## ScVC2 in R-3m, (11-20) surface, 9.2 Å film
DFT (PBE) results
specific surface energy: 2.33 J m⁻²

## hexagonal Cu<sub>3</sub>Sn(0001) surface in P6<sub>3</sub>/mmc, hexagonal, slab thickness = 6.4 Å
SevenNet-l3i5 (machine-learned potential) results
specific surface energy: 0.88 J m⁻²